one Re adatom on unsupported graphene with a tri-vacancy by HSE06+rVV10 on r²SCAN+rVV10 geometries (remark: not checked against measurements; leaving the opening costs more) => trans-sheet penetration energy barrier measured from the as-landed position 0.12 eV
one W atom on a free-standing octahedral (1T) HfS2 monolayer missing one S atom from its upper face by RPBE on r²SCAN+rVV10 geometries (remark: not checked against measurements; assumes that the spin changes freely) => E_b(top→bottom) through the sheet, referenced to the landing site 1.93 eV, E_a for penetration of the sheet from below, from the landing site 2.13 eV
one Zn atom on free-standing pristine monolayer 1H-WS2 by HSE06+rVV10 on r²SCAN+rVV10 geometries (remark: not checked against measurements) => trans-sheet penetration energy barrier measured from the as-landed position 6.33 eV
single Au atom on S-deficient freestanding monolayer 1H-NbS2, one S atom removed from the top surface by rev-vdW-DF2 (remark: not checked against measurements) => E_b(top→bottom) through the sheet, referenced to the landing site 3.22 eV, E_a for penetration of the sheet from below, from the landing site 3.22 eV
one Pb atom on free-standing pristine monolayer GaS by rev-vdW-DF2 on r²SCAN+rVV10 geometries (remark: not checked against measurements; assumes that the spin changes freely) => trans-sheet penetration energy barrier measured from the as-landed position 2.72 eV
one Ru adatom on freestanding perfect h-BN monolayer with the in-plane lattice expanded by 6% biaxially by RPBE on r²SCAN+rVV10 geometries (remark: not checked against measurements) => trans-sheet penetration energy barrier measured from the as-landed position 3.56 eV
single Sc atom on freestanding monolayer h-BN with one N vacancy by r²SCAN+rVV10 (remark: not checked against measurements; a trap on the path costs more to leave) => E_b(top→bottom) through the sheet, referenced to the landing site 2.70 eV, E_a for penetration of the sheet from below, from the landing site 2.70 eV
one Ti atom on free-standing graphene with a Stone-Wales defect by HSE06+rVV10 on r²SCAN+rVV10 geometries (remark: not checked against measurements) => trans-sheet penetration energy barrier measured from the as-landed position 3.58 eV